Calculated properties

| crystal | space group | theory | remark | mean atomic volume [Å^3/atom] |
|---|---|---|---|---|
| Y2MnRu3Si4 | C222 | GGA-PBEsol | doubtful: it relaxed to a cell whose proportions differ from the given one's by over 8% | 16.0 |